First-principles data

* ZrSnTe (P4/nmm): linear response in PBEsol electron-phonon coupling λ 0.13
* Ca2GeS4 (Pnma): HSE calculated band gap 3.7 eV